Computed values

## cubic perovskite SrSiO3
HSE06 results
computed widest DOS gap near the Fermi level EF: 4.693 eV
computed energy of the lowest unoccupied state relative to the highest occupied state: 4.693 eV